Simulation summary

CsTlMnBr4 [P21/m] | r2SCAN+U+rVV10 | effective mass of holes in the b direction: 0.55 m_0 | a-axis hole mass mh,a: 8.9 m_0
C4H10Cl2NOP [P2_1/c, #14] | r2SCAN+rVV10 | a-axis hole mass mh,a: 2.1 m_0 | effective hole mass along the ab-plane normal: 8.7 m_0 | effective mass of holes in the b direction: 11 m_0
LiDyO2 [Pnma, #62] | r2SCAN meta-GGA | effective mass of holes in the b direction: 3.3 m_0 | a-axis hole mass mh,a: 3.5 m_0 | hole mass parallel to the c-axis: 5.7 m_0
BaSrTa2O7 [Immm, #71] | r2SCAN meta-GGA | a-axis hole mass mh,a: 0.88 m_0 | effective mass of holes in the b direction: 21 m_0